First-principles data

- lone Mo adatom on stepped Pt(111) at the B step (triangular microfacet): DFT (PBEsol) (remark: the same calculation in r2SCAN+rVV10 missed its lab check on metal adatoms; the adatom is metastable, as it's lower once it enters or rearranges the surface) atomic adsorption energy at the ascending step edge, relative to the free atom (negative if bound) -6.514 eV
- single Ir atom adsorbed at a close-packed step of Cu(100): r²SCAN+rVV10 (remark: this method missed its lab check on metal adatoms; the adatom is metastable, as it's lower once it enters or rearranges the surface) atomic adsorption energy at the ascending step edge, relative to the free atom (negative if bound) -5.709 eV